Compound & Case & Method & Remark & Result \\
\hline
TiN(111) covered by a complete O layer continuing the N sublattice, with H on one third of the O atoms & reaction Mo(C6H6)2 → Mo(C6H6)* + C6H6, lateral cell area: 0.93 nm² & r²SCAN+rVV10 & this method missed its lab check on barriers; a lower path may exist; a structure isn't fully relaxed & activation barrier (from the adsorbed state) 1.78 eV; transition-state energy (relative to the separated reactants) 0.76 eV \\
hydroxylated hexagonal La$_2$O$_3$(0001) slab with a surface OH concentration of 10.0 nm⁻² & reaction Ru(tmm)(CO)3 → Ru(tmm)(CO)2* + CO (Ru(tmm)(CO)3 = tricarbonyl(trimethylenemethane)ruthenium) at a full inhibitor layer of aniline (bound by aniline + OH* → C6H6N* + H2O; 3.3 per nm²), less one molecule per cell,, 1.20 nm² surface unit cell, gas-phase pressure of 10 Pa & transition-state theory on rev-vdW-DF2//r²SCAN+rVV10 & not checked against measurements; the slab has a lower form; the surface has many forms, and lower ones may exist; with estimated vibrations & log10 of the net rate per site in s⁻¹, ignoring competing reactions (150 °C) -17.9; log10 of the net rate per site in s⁻¹, ignoring competing reactions (250 °C) -14.7; log10 of the net rate per site in s⁻¹, ignoring competing reactions (350 °C) -12.6 \\
distorted cubic TaN(100), bare & MoCl5 adsorbed on a full inhibitor layer of pyridine (bound by pyridine → C5H4N* + ½ H2; 5.2 per nm²), 1.54 nm² surface unit cell, gas-phase pressure of 10 Pa & transition-state theory on r²SCAN+rVV10 & not checked against measurements; each molecule is taken to wait as the bound ion; the adsorbed precursor is ionized, so this holds only at about one per cell; the ideal slab's distortion is peculiar to this cell; the reference layer relaxed to a lower form; with estimated vibrations & log10 of the equilibrium fractional coverage by the intact molecule, ignoring reactions (400 °C) 0.0 \\
pristine Pt(111) & reaction C4H9S* + H2O → BuSH + OH* at a full inhibitor layer of butanethiol (bound by BuSH → C4H9S* + ½ H2; 5.4 per nm²), 1.67 nm² surface unit cell, gas-phase pressure of 10 Pa & transition-state theory on optB88-vdW//r²SCAN+rVV10 & r2SCAN+rVV10 missed its lab check on layers' densities and losses; the loss may only thin the layer; the reference surface relaxed to a lower form & log10 of the net rate per site in s⁻¹, ignoring competing reactions (150 °C) -17.6; log10 of the net rate per site in s⁻¹, ignoring competing reactions (250 °C) -14.1; log10 of the net rate per site in s⁻¹, ignoring competing reactions (350 °C) -11.7; log10 of the net rate per site in s⁻¹, ignoring competing reactions (450 °C) -9.9 \\
pristine W(110) & reaction Hf(NMe2)4 → C8H23HfN4* + H* (by C-H scission; Hf(NMe2)4 = tetrakis(dimethylamido)hafnium) at a full inhibitor layer of (3-aminopropyl)triethoxysilane (bound by APTES → SiC7H18NO2* + C2H5O*; 1.3 per nm²), 1.48 nm² surface unit cell, gas-phase pressure of 10 Pa & transition-state theory on rev-vdW-DF2//r²SCAN+rVV10 & not checked against measurements; a product has no bond to the surface, and might desorb; assumes that the H is carried off; its electronic state is in doubt; the reference layer relaxed to a lower form; with estimated vibrations & log10 of the net rate per site in s⁻¹, ignoring competing reactions (150 °C) -21.1; log10 of the net rate per site in s⁻¹, ignoring competing reactions (250 °C) -18.4; log10 of the net rate per site in s⁻¹, ignoring competing reactions (350 °C) -16.5 \\
amorphous MoO$_3$ with 4.1 × 10¹⁴ OH/cm² (model of Mo native oxide) & HfCl4 adsorbed on a full inhibitor layer of ethanol (bound by EtOH + OH* → C2H5O* + H2O; 3.4 per nm²), lateral cell area: 1.46 nm² & transition-state theory on ωB97M-V//r²SCAN+rVV10 & not checked against measurements; its electronic state is in doubt; one patch of a glass that a learned potential made; with estimated vibrations & Arrhenius activation energy of molecular desorption (250 °C) 1.49 eV; log10 of the rate constant of molecular desorption in s⁻¹ (150 °C) 0.1; log10 of the rate constant of molecular desorption in s⁻¹ (250 °C) 3.5; log10 of the rate constant of molecular desorption in s⁻¹ (350 °C) 5.8 \\
Si$_{0.5}$Ge$_{0.5}$(100) with OH on each dimer's Si and H on its Ge, on alternate sides of the row & reaction O-H* + Ru(tmm)(CO)3 → O-Ru(CO)3(tmm·H)* (Ru(tmm)(CO)3 = tricarbonyl(trimethylenemethane)ruthenium) at a full inhibitor layer of (dimethylamino)trimethylsilane (bound by SiMe3(NMe2) + H* → SiC3H9* + C2H7N; 3.3 per nm²), less one molecule per cell,, lateral cell area: 1.22 nm² & r²SCAN+rVV10 & not checked against measurements; one random arrangement of the alloy & transition-state energy (relative to the separated reactants) 0.91 eV; activation barrier (from the adsorbed state) 1.48 eV; shift of the transition-state energy by the inhibitor (inhibited less uninhibited surface, each at its best site) 0.53 eV; reaction energy (from the separated reactants to the adsorbed products) -0.09 eV \\
amorphous Si3N4 with 4.3 NH2 and 4.3 NH per nm² & reaction N-H* + HfCl4 → N-HfCl3* + HCl at a full inhibitor layer of pinacolborane (bound by HBpin + H* → BC6H12O2* + H2; 1.7 per nm²), less one molecule per cell,, 1.16 nm² cell, gas at 10 Pa & transition-state theory on HSE06-D3(BJ)//r²SCAN+rVV10 & not checked against measurements; its edge-sharing tetrahedra may be unusually reactive; one patch of a glass that a learned potential made; the slab has a lower form; with estimated vibrations & Arrhenius activation energy of the reaction from the adsorbed state (250 °C) 0.87 eV; log10 of the rate constant of the reaction from the adsorbed state in s⁻¹ (250 °C) 4.8; log10 of the reverse rate constant in s⁻¹ (250 °C) 11.0; Arrhenius activation energy of desorption of the gaseous product (250 °C) 0.53 eV; log10 of the rate constant of desorption of the gaseous product in s⁻¹ (250 °C) 10.7; log10 of the reaction probability per collision (250 °C) 0.0 \\
amorphous InGaZnO$_4$ surface with an OH density of 6.9 nm⁻² & reaction O-H* + Hf(OtBu)4 → O-Hf(OtBu)3* + tBuOH (Hf(OtBu)4 = tetrakis(tert-butoxo)hafnium), lateral cell area: 2.33 nm² & HSE06-D3(BJ)//r²SCAN+rVV10 & r2SCAN+rVV10 missed its lab check on barriers; includes a rearrangement of the surface; one patch of a glass that a learned potential made; the adsorbed molecule has a nearly broken bond; the slab has a lower form & activation barrier (from the adsorbed state) 0.30 eV \\
amorphous Al2O3 with 7.2 OH per nm² & reaction O-[C5H10F3Si]* + MoCl5 → O-MoCl4* + [C5H10F3Si]Cl at a full inhibitor layer of (dimethylamino)dimethyl(3,3,3-trifluoropropyl)silane (bound by SiMe2(C2H4CF3)(NMe2) + H* → SiC5H10F3* + C2H7N; 1.8 per nm²), 1.11 nm² cell, gas at 10 Pa & transition-state theory on optB88-vdW//r²SCAN+rVV10 & not checked against measurements; a higher saddle may lie on the way; an unconfirmed saddle; one patch of a glass that a learned potential made; other bonds change too; the slab has a lower form; with estimated vibrations & log10 of the rate constant of the reaction from the adsorbed state in s⁻¹ (400 °C) 4.8 \\
amorphous HfO$_2$ with a surface F density of 6.7 nm⁻² & reaction MoCl5 → MoCl4* + Cl* at a full inhibitor layer of butanethiol (bound by BuSH + F* → C4H9S* + HF; 4.2 per nm²), less one molecule per cell,, lateral cell area: 1.19 nm² & r²SCAN+rVV10 & not checked against measurements; one patch of a glass that a learned potential made; the slab has a lower form & transition-state energy (relative to the separated reactants) 0.13 eV; activation barrier (from the adsorbed state) 1.23 eV; shift of the transition-state energy by the inhibitor (inhibited less uninhibited surface, each at its best site) 1.85 eV \\
(0001)-oriented Ru with a (2×2) superstructure of hcp-bound O (one O per four surface Ru atoms) & tricarbonyl(trimethylenemethane)ruthenium adsorbed on a full inhibitor layer of aniline (bound by aniline → C6H6N* + ½ H2; 4.0 per nm²), 1.76 nm² surface unit cell, gas-phase pressure of 10 Pa & transition-state theory on rev-vdW-DF2//r²SCAN+rVV10 & not checked against measurements; with estimated vibrations & log10 of the equilibrium fractional coverage by the intact molecule, ignoring reactions (250 °C) -10.9 \\
bare Rh(111) & reaction Ru(tmm)(CO)3 → C7H5O3Ru* + H* (by C-H scission; Ru(tmm)(CO)3 = tricarbonyl(trimethylenemethane)ruthenium) at a full inhibitor layer of (dimethylamino)trimethylsilane (bound by SiMe3(NMe2) → SiC5H14N* + ½ H2; 2.0 per nm²), 0.99 nm² cell, gas at 10 Pa & transition-state theory on rev-vdW-DF2//r²SCAN+rVV10 & not checked against measurements; its electronic state is in doubt; r2SCAN+rVV10's magnetism here may be an artefact; with estimated vibrations & Arrhenius activation energy of the reaction from the adsorbed state (250 °C) 1.00 eV; log10 of the rate constant of the reaction from the adsorbed state in s⁻¹ (250 °C) 1.7; log10 of the reverse rate constant in s⁻¹ (250 °C) 8.1; log10 of the reaction probability per collision (250 °C) -10.6 \\
Mo(110), with half a layer of O in threefold hollows (2×1) & tetrakis(dimethylamido)hafnium adsorbed on a full inhibitor layer of aniline (bound by aniline → C6H6N* + ½ H2; 3.9 per nm²), 1.82 nm² cell & optB88-vdW//r²SCAN+rVV10 & not checked against measurements & molecular adsorption energy (negative if bound) -0.98 eV \\
amorphous SiO$_2$ surface with an OH density of 4.1 nm⁻² & (tert-butylimido)tris(dimethylamido)tantalum adsorbed on a full inhibitor layer of (dimethylamino)trimethylsilane (bound by SiMe3(NMe2) + H* → SiC3H9* + C2H7N; 2.8 per nm²), lateral cell area: 1.45 nm² & optB88-vdW//r²SCAN+rVV10 & not checked against measurements; one patch of a glass that a learned potential made; the slab has a lower form & molecular adsorption energy (negative if bound) -0.94 eV \\
bare Cu(111) & reaction Si2Cl6 → Si2Cl5* + Cl* at a full inhibitor layer of aniline (bound by aniline → C6H6N* + ½ H2; 5.4 per nm²), 1.48 nm² cell, gas at 10 Pa & transition-state theory on rev-vdW-DF2//r²SCAN+rVV10 & not checked against measurements; a surface atom is drawn up, over an unknown barrier; from a constrained structure, not a true saddle; its electronic state is in doubt; the final products' energy is unknown; with estimated vibrations & log10 of the net rate per site in s⁻¹, ignoring competing reactions (250 °C) -35.6; log10 of the net rate per site in s⁻¹, ignoring competing reactions (400 °C) -27.7; log10 of the net rate per site in s⁻¹, ignoring competing reactions (550 °C) -22.6 \\
amorphous TiO2 with 4.1 OH per nm² & reaction Mo(C6H6)2 → Mo(C6H6)* + C6H6, 1.46 nm² cell, gas at 10 Pa & transition-state theory on r²SCAN+rVV10 & this method missed its lab check on sticking probabilities; a lower path may exist; a spin crossing wasn't calculated; a structure isn't fully relaxed; an electron probably moves on adsorption; one patch of a glass that a learned potential made; the adsorbed molecule is an ion; the saddle covers only part of the step; the saddle may be that of another motion & log10 of the net rate per site in s⁻¹, ignoring competing reactions (150 °C) 0.5; log10 of the net rate per site in s⁻¹, ignoring competing reactions (250 °C) 1.8; log10 of the net rate per site in s⁻¹, ignoring competing reactions (350 °C) 1.6; log10 of the net rate per site in s⁻¹, ignoring competing reactions (450 °C) 1.5 \\
amorphous WO3 with 4.1 OH per nm² (a model of tungsten's native oxide) & reaction MoCl5 → MoCl4* + Cl* at a full inhibitor layer of ethanol (bound by EtOH + OH* → C2H5O* + H2O; 3.4 per nm²), 1.46 nm² cell & optB88-vdW//r²SCAN+rVV10 & not checked against measurements; one patch of a glass that a learned potential made & transition-state energy (relative to the separated reactants) -0.96 eV; activation barrier (from the adsorbed state) 0.18 eV; shift of the transition-state energy by the inhibitor (inhibited less uninhibited surface, each at its best site) -0.14 eV; reaction energy (from the separated reactants to the adsorbed products) -1.22 eV \\
AlN(0001), with NH2 on three in four of the top Al atoms and NH3 on the rest, carrying the product of Mo(C6H6)2 → Mo(C6H6)* + C6H6 & H2 adsorbed, 1.00 nm² cell & r²SCAN+rVV10 & not checked against measurements; the polar slab has an unscreened field; the precursor's own reaction is doubtful & molecular adsorption energy (negative if bound) -0.05 eV \\
pristine Co(0001) & reaction [C2H3O2]* + CoCp2 → C5H5* + [C2H3O2]Co(C5H5)* (CoCp2 = bis(cyclopentadienyl)cobalt) at a full inhibitor layer of acetic acid (bound by AcOH → C2H3O2* + ½ H2; 6.8 per nm²), less one molecule per cell,, 1.47 nm² surface unit cell, gas-phase pressure of 10 Pa & transition-state theory on optB88-vdW//r²SCAN+rVV10 & not checked against measurements; an unconfirmed saddle; its electronic state is in doubt; with estimated vibrations & log10 of the rate constant of the reaction from the adsorbed state in s⁻¹ (250 °C) -5.7 \\
bare NiAl(110) & reaction MoO2Cl2 → MoOCl2* + O* at a full inhibitor layer of butanethiol (bound by BuSH → C4H9S* + ½ H2; 6.5 per nm²), less one molecule per cell,, 0.92 nm² cell & rev-vdW-DF2//r²SCAN+rVV10 & not checked against measurements; from a constrained structure, not a true saddle; the inhibitors move aside, over an unknown barrier; the reference layer relaxed to a lower form; the top may be a constrained point on the way into the layer & transition-state energy (relative to the separated reactants) 0.19 eV; shift of the transition-state energy by the inhibitor (inhibited less uninhibited surface, each at its best site) 1.83 eV \\
wurtzite CoO(0001) with 5.7 bridging OH per nm² (a model of cobalt's native oxide) & reaction O-H* + HfCl4 → O-HfCl3* + HCl at a full inhibitor layer of butylphosphonic acid (bound by BuPO3H2 → PC4H10O3* + H*; 2.8 per nm²), 1.40 nm² cell & r²SCAN+rVV10 & an unconfirmed saddle; other bonds change too & reacting H-Cl distance at the transition state 1.82 Å; reacting Hf-O distance at the transition state 2.22 Å; reacting O-H distance at the transition state 1.04 Å; reacting Hf-Cl distance at the transition state 3.64 Å \\
germanium (100) surface, 2×1 dimer reconstruction, with one hydrogen atom on each dimer atom & SiCl4 adsorbed, lateral cell area: 1.28 nm² & r²SCAN+rVV10 & - & change in the cell's dipole moment on adsorption (positive if its positive end points outward) 0.02 e Å; zero-point correction to the adsorption energy 0.01 eV; harmonic entropy of adsorption (250 °C, 1 bar) -146 J/(mol K) \\
4H-SiC(0001), with one H on each top Si atom & (1-ethyl-1,4-cyclohexadiene)(ethylbenzene)ruthenium adsorbed, 0.98 nm² cell, gas at 10 Pa & transition-state theory on HSE06-D3(BJ)//r²SCAN+rVV10 & not checked against measurements; crowded by its periodic images; on the hexagonally stacked one of this polytype's two terraces & log10 of the equilibrium fractional coverage by the intact molecule, ignoring reactions (250 °C) -5.7 \\